With r2SCAN+rVV10, we obtain for Zn-Ge codoped zincblende AlN with 16.7% and 16.7% of the cations replaced, respectively (fully relaxed, single Al32Zn8Ge8N48 SQS) (remark: not checked against measurements) an a-axis lattice constant of 4.408 angstrom. With HSE06 ΔSCF on r2SCAN+rVV10 geometries, we obtain for a surface Si atom (bonded to 3 N, and to Cl of the adsorbate; 0.4 Å above the adsorbate-free surface's top heavy atom; Si-N 1.70 to 1.73 Å, Si-adsorbate Cl 2.04 Å) beside reacted SiCl4 (split into Cl2Si (on N) and 2 × Cl (on Si)) on bare β-Si3N4(10-10) (coverage 0.76 per nm²) (remark: its lab check passed, but had no case like this; other products may be lower) a Si 2p3/2 binding energy (referenced to the vacuum level of the adsorbate-free surface, calibrated to one measured line) of 108.00 eV and a Si 2p3/2 relative binding energy (substrate line set to zero) of 0.56 eV. Calculations on the Ta_Zr–Cl_O pair in baddeleyite (ZrO2) (charge +1, spin 1/2, on the O site with 3 Zr at a mean 2.09 Å, about C1 symmetry, nucleus: O with 2 Zr at 2.08 to 2.11 Å and 1 Ta at 2.10 Å, 2.1 Å from the atom with the most spin) with r2SCAN on HSE06 geometries (remark: in a test radical the isotropic part was over 25% off the all-electron value) yield a ¹⁷O hyperfine coupling (Axx + Ayy + Azz)/3 of -1.74 MHz and a ¹⁷O anisotropic HFCC A_aniso (A∥ = A_iso + 2A_aniso) of -4.21 MHz. Calculations on the reaction Mo(N(CH3)2)4* → Mo(CH3NCH2)(N(CH3)2)3* + H* on Si-terminated tetragonal MoSi2(112) precovered with 6.1 Cl per nm² (slab cell with a surface area of 1.65 nm²) with r2SCAN+rVV10//rev-vdW-DF2 (remark: the same calculation in rev-vdW-DF2 missed its lab check on clean surfaces' barriers; the surface itself rearranges; includes a transfer of charge that depends on the cell, and is probably overstated; the layer rearranges into a higher form than its reference, and a lower one may exist; the search may have missed a lower arrangement of the layer; may include a further rebuilding of the surface) yield an intrinsic activation energy of the surface step, from the adsorbed reactant of 1.21 eV. With DD-PBE0 on HSE06 geometries, we obtain for the V_O–Ca_Ga pair in monoclinic Ga2O3 (charge +2, spin 1/2, on the Ga site with 4 O at a mean 1.84 Å and the O site with 3 Ga at a mean 1.91 Å, about C1 symmetry, nucleus: O with 3 Ga at 1.85 to 1.99 Å, 2.58 Å from the atom with the most spin) a ¹⁷O hyperfine coupling (Axx + Ayy + Azz)/3 of -25.9 MHz, a ¹⁷O anisotropic HFCC A_aniso (A∥ = A_iso + 2A_aniso) of -19.0 MHz, a ¹⁷O CQ of 3.74 MHz and a Voronoi spin population of the atom of 0.107 electrons. With PBEsol on HSE06 geometries, we obtain for Mn_Si in zincblende SiGe (an ordered alloy, charge -1, spin 2, about Cs symmetry, nucleus: Ge with 3 Si at 2.37 to 2.39 Å and 1 Mn at 2.52 Å, 2.52 Å from the atom with the most spin) (remark: may be spin-contaminated; the isotropic part lacks core polarization) an isotropic component of the germanium-73 hyperfine tensor of 9.73 MHz and an anisotropic ⁷³Ge hyperfine coupling constant b (A∥ = a + 2b) of 1.52 MHz. With r2SCAN+rVV10, we obtain for a single Al adatom at an A step (with a square microfacet), with Mg in every second site of its edge, of Al(111) (remark: the adatom is metastable, as it's lower once it enters or rearranges the surface; the added element's arrangement is assumed) an energy at the lower step edge relative to the terrace of -0.725 eV. With r²SCAN, we obtain for a Ga atom (bonded to 4 O; 3.50 Å from the defect) at interstitial H (charge +1; as a hydroxyl; nearest metals Ga at 2.4 Å, Ga at 2.5 Å, Zn at 2.5 Å, Ga at 2.6 Å and Ga at 3.4 Å) in amorphous Ga-Zn oxide (Ga:Zn = 2:1) (remark: not checked against measurements; a learned potential made the glass; includes a lasting rearrangement of the glass; without the cell's charged background, about 0.2 eV higher per unit of positive charge; with the core hole its sign may differ) a Ga 1s binding energy shift in the initial-state approximation, relative to the Ga mean in the pristine film of 0.13 eV and an initial-state gallium 1s core-electron binding energy minus that of the same atom without the defect of 0.06 eV. Calculations on the reaction Rh(C2H4)2(acac)* → Rh(C2H4)(acac)* + C2H4* on Rh(111) precovered with 5.1 C2H5 per nm² (1.57 nm² cell, acac: acetylacetonate) with r2SCAN+rVV10//rev-vdW-DF2 (remark: the same calculation in rev-vdW-DF2 missed its lab check on clean surfaces' barriers; the barrier may be too high, as the path starts above the reactants' lowest state; no saddle, and the path may rise further; the slab's lower magnetic state isn't used) yield a maximum energy along the proposed reaction path, relative to the adsorbed reactant of 1.21 eV and a top of the proposed energy profile, with the gas-phase reactant as the zero of energy of 0.42 eV. Calculations on the recoil ejection of SiF3 from the surface of (100) face of silicon, 2×1 reconstructed and covered with one hydrogen per dimer atom, after gaining 5.1 HF units per square nanometer (COM kick to SiF3 along the outward normal, E_recoil = 5.412 eV, 1 Si-Si bond to slab, group's Si at depth 1.48 Å from topmost atom, A_cell = 1.18 nm², T = 0 K, one run) with r2SCAN molecular dynamics yield a largest slab-atom displacement at the moment the ejected SiF3 comes clear of 1.78 angstrom. Calculations on Mo2C in Pbcn (ζ-Fe2N type, a < c < b, shear system (010)[001] with the other five stress components relaxed) with r²SCAN (remark: past the first instability in r2SCAN) yield a shortest Mo–C bond length at peak stress among bonds present in the unstrained crystal of 2.04 angstrom and a longest Mo-C distance at maximum stress among pairs that are neighbours in the undeformed lattice of 2.27 angstrom. With rev-vdW-DF2, we obtain for an ordered monolayer of the carboxylic acid C12H24O3 (R-COOH → RCOO* + ½ H2, R = 11-hydroxyundecyl) on unfunctionalized RuAl(110) (3.19 molecules/nm², 2 per cell) (remark: this kind of calculation missed its lab check; r2SCAN+rVV10's magnetism here may be an artefact) a d_SAM (top uncoated-surface atom to top adsorbate atom, excl. H) of 10.8 angstrom. Calculations on the wet-chemical oxidation of silicon by an aqueous HCl/H2O2 mixture as modeled at the Si-Si bond of the Si(SiH3)3-SiH3 cluster (3 extra explicit H2O, preassociated etchant at 1 mol/L, concerted oxidation) with PBE0-D3(BJ)/SMD//B3LYP-D4 (remark: this method missed its lab check; the change with temperature is unreliable) yield a log10(k_Eyring/s⁻¹) per bond at 80 °C with 1 mol/L pre-associated etchant of -6.5. With optB88-vdW//rev-vdW-DF2, we obtain for the reaction HI* → H* + I* on Ru/Si-terminated CsCl-type RuSi(110) precovered with 5.1 I per nm² (slab cell with a surface area of 0.97 nm²) (remark: the same calculation in rev-vdW-DF2 missed its lab check on clean surfaces' barriers; any barrier to entering the layer is left out) a saddle-point energy with respect to the gaseous reactant of -0.27 eV. Calculations on He_i in CoSi2 in Fm-3m (energetically preferred site, He with 8 Si and 6 Co neighbors) with r²SCAN (remark: rough, from a coarse k-mesh) yield a V_rel of 3.8 Å³. Calculations on the bond scission of adsorbed CH3C(CH2)O that gives CH3C(CH)O* and H* on platinum (111) with RPBE//rev-vdW-DF2 (remark: not checked against measurements) yield a surface reaction energy ΔE, each adsorbate in its own cell of -0.02 eV. With r²SCAN, we obtain for Sc-doped GaN (P63mc, 6.25% of Ga sites substituted, 2.7×10²¹ cm⁻³) (periodically repeated neutral dopants, lattice constants fixed at the undoped r2SCAN values, no SOC) (remark: the same calculation in HSE06 missed its lab check) a calculated change in the gap between the host-like VBM and CBM on doping of 0.205 eV. With TASK, we obtain for an O vacancy with added NH near the interface of amorphous Al2O3 on monolayer MoS2 (1.5 Å into the amorphous Al2O3 from interface 1) (remark: one site in one model; shallow levels aren't counted) a charge state of lowest formation energy for EF from Ev to Ec of monolayer MoS2 of 0.00 e. With rev-vdW-DF2, we obtain for SiH4 adsorbed on Si-terminated NbSi2(10-12) precovered with 7.8 CH3 per nm² (1.53 nm² cell) (remark: the surface itself rearranges; the layer rearranges into a higher form than its reference, and a lower one may exist; may include a further rebuilding of the surface) a net charge of the adsorbed species by Bader analysis of -0.59 e, an adsorption-induced work function shift Δφ of 0.05 eV and a highest unscaled harmonic adsorbate frequency ω_max of 2108 cm-1. With HSE06, we obtain for the P21/c monoclinic phase of ZrO2 with Si dopants on 3.12% of cation sites and Ti co-dopants on 3.12% (fully relaxed, single Zr30SiTiO64 SQS) (remark: not checked against measurements) a shortest lattice parameter of the pseudocubic cell of 5.154 angstrom, an intermediate axis length of the pseudocubic unit cell of 5.156 angstrom and a longest pseudocubic lattice constant of 5.342 angstrom. Calculations on a Si dangling bond (backed by three Si, a centre of the Pb family) with added S near the interface of interface model 3 of SiO2 on Si(001) (Si side of interface 1, d = 0.9 Å) with HISS (remark: one site in one model; shallow levels aren't counted; a lower structure may be missing; the passivant also bonds to other atoms; its rebonding leaves an atom further out short of a bond) yield a stable defect charge at EF − EV = 0, with EV that of Si of 1 e and a q(EF = EC), Si of 0.00 e. Calculations on 4H-SiC:Pb (P63mc, [Pb] = 3.0×10²¹ cm⁻³, 6.25% of C sites) (periodically repeated neutral dopants, h site coordinated by 4 Si, r2SCAN lattice constants of the pristine host, site symmetry 3m, no SOC) with TASK on r2SCAN geometries (remark: not checked against measurements; the structure may be peculiar to so small a cell; another form is close in energy, and other methods may prefer it; the doped cell is a semimetal) yield a calculated mean energy of the third-lowest impurity band in the gap (above the valence band edge) of 2.93 eV, a calculated bottom of the third-lowest impurity band in the gap (above the valence band edge) of 2.53 eV, a calculated top of the third-lowest impurity band in the gap (above the valence band edge) of 3.54 eV, a filling of the third-lowest impurity band in the gap of 19 %, a share on Pb of the third-lowest impurity band in the gap of 35 % and a share on Pb's neighbors of the third-lowest impurity band in the gap of 23 %. With r2SCAN-D4//ωB97X-D3(BJ), we obtain for Ta(CH3)3Cl2 + SiH3N(CH3)2 → Ta(N(CH3)2)(CH3)2Cl2 + SiH3CH3 (ligand exchange, gas phase) (remark: not checked against measurements) an enthalpy barrier at 298 K with respect to the free reactants on the singlet potential energy surface of 85.6 kJ/mol. With r²SCAN, we obtain for Pt solute in Ni3Si in Pm-3m (chemical-potential range limited by precipitation of the pure elements or by vacancies forming spontaneously, without other compounds as competing phases) (remark: this method missed its lab check; this route is in doubt) an equilibrium Ea for Ni-vacancy-assisted diffusion from the ground-state site, Ni-rich of 2.57 eV and an equilibrium activation energy for diffusion by the Ni vacancy mechanism, relative to its most stable site (Si-rich limit) of 1.99 eV. Calculations on the aqueous cleavage of the Ge-O bond of GeH2(SiH3)-OH (a cluster model of SiGe) by water (3 further explicit waters, in pure water, associative path) with ωB97M-V/SMD//B3LYP-D4 (remark: this method missed its lab check; in ωB97M-V/SMD it lies below a neighboring minimum, so is no barrier from that side) yield a G(TS1) − ΣG(isolated reactants) at 25 °C (Ge–O bond formation and 2 H transfers) of 101.7 kJ/mol and a Gibbs free energy of TS2 (Ge–O bond cleavage with 2 H transfers) relative to the separated reactants at 25 °C of 101.3 kJ/mol. Calculations on an O atom (bonded to 2 Ga and 1 Zn; 3.66 Å from the defect) at interstitial H (charge +1; as a hydroxyl; nearest metals Ga at 2.4 Å, Ga at 2.5 Å, Zn at 2.8 Å, Zn at 2.8 Å and Ga at 3.0 Å) in amorphous GaZnO_x (Ga/Zn = 1/1) with r²SCAN (remark: not checked against measurements; a learned potential made the glass; without the cell's charged background, about 0.2 eV higher per unit of positive charge; with the core hole its sign may differ) yield an O 1s binding energy shift in the initial-state approximation, relative to the O mean in the pristine film of 0.44 eV and an initial-state oxygen 1s core-electron binding energy minus that of the same atom without the defect of 0.24 eV. Calculations on an O atom (bonded to 2 Si at 1.65 to 1.67 Å with an angle of 146°; 2.0 Å from the defect's centre; 0.1 Å into the Si from the interface) at a Si dangling bond (backed by two Si and one O) with added F (charge 0; 0.2 Å into the Si from the interface) in a stack of Al2O3 on Si(001) with HSE06 (remark: one small model of the interface) yield a q_IAO(O) in the ground state of -0.88 e. With r2SCAN on HSE06 geometries, we obtain for Al on Si's site next to N on O's site in Si2N2O in Cmc21 (charge 0, spin 1, about C1 symmetry, nucleus: N with 2 Si at 1.69 Å and 1 Al at 1.79 Å, 2.89 Å from the atom with the most spin, mean of 2 alike) (remark: in a test radical the isotropic part was over 25% off the all-electron value) a ¹⁴N isotropic hyperfine coupling constant of 4.36 MHz and a ¹⁴N anisotropic hyperfine constant b (A∥ = a + 2b) of 1.92 MHz. Calculations on the aqueous oxidation of the Si-Si bond of SiH(OH)-Si on an edge of a ten-atom cage cut from silicon and capped with H, as on a (100) face (a cluster model of silicon) by H2O2 with HF (3 further explicit waters, etchant at 1 mol/L, its parts already together, multistep oxidation) with B3LYP-D4/C-PCM (remark: this method missed its lab check) yield a Gibbs free energy rise ΔG (25 °C, between the two barrier-defining points of ωB97M-V) of 71.1 kJ/mol. With optB88-vdW//rev-vdW-DF2, we obtain for bond scission in adsorbed CH3CH2CH2CH yielding CH3CH2CH2C* + H* on the Si/Ti-terminated (131) plane of the C54 polymorph of TiSi2 (Miller indices for a < b < c) (remark: the same calculation in rev-vdW-DF2 missed its lab check) an intrinsic activation energy of the surface step, from the adsorbed reactant of 0.83 eV. With optB86b-vdW on r2SCAN geometries, we obtain for Cd migration by the vacancy mechanism in NiAl in Pm-3m (on Al's site, paired with a vacancy of Al) (remark: the same calculation in r2SCAN missed its lab check; an upper bound) an activation energy for diffusion with a frozen-in vacancy concentration of 1.70 eV. With HSE06-D3(BJ)//r2SCAN+rVV10, we obtain for the ligand transfer O* + MoF6 → O-MoF5* + F*, which hands F to a top Al atom (originally bonded to 3 O) on bare amorphous Al2O3 (1.11 nm² cell) (remark: not checked against measurements; a halogen has also taken the site of a surface O; one patch of a glass that a learned potential made) a reaction energy from the separated reactants to the product, at the best site found of -2.78 eV.